DFT results

trigonal PtSnS4 (P-3m1) by r2SCAN+rVV10 => lowest Γ-point phonon frequency excluding acoustic modes (imaginary reported as negative) 28.47 cm^-1